First-principles data

[DFT-r2SCAN] (112̄0)-oriented Co3 Ni1 Rh2 surface (P3m1), 3.9 Å film: WF = 4.51 eV
[DFT-r2SCAN] (101̄0)-oriented Al1 Co3 Nb2 surface (P6₃/mmc), 8.4 Å film: WF = 4.28 eV
[DFT-r2SCAN] (010)-oriented Ge1 Sn1 Te3 surface (Ima2), 18.9 Å film (remark: doubtful): WF = 4.46 eV
[DFT (LDA)] AuGa2, (111) film, about 10 Å thick, with Zn for the outermost Ga: WF = 4.45 eV
[DFT-r2SCAN] Ti3Rh4Au (R-3m), (10-10) surface, 3.8 Å film: WF = 4.22 eV
[DFT-r2SCAN] (010)-oriented Au1 Bi4 Pd1 surface (P2₁/c), 10.2 Å film: WF = 4.08 eV
[r2SCAN+SOC] (010)-oriented Al4 Ta1 Ti1 surface (Cmcm), 18.2 Å film: WF = 4.15 eV
[DFT-r2SCAN] Co2AlGe2, (0001) film, about 9 Å thick (on the ordered crystal's own axes): WF = 4.80 eV